| formula | space group | functional | mean atomic volume [Å^3/atom] |
|---|---|---|---|
| Cd(OH)2·3H2O | C2 | r²SCAN+rVV10 | 8 |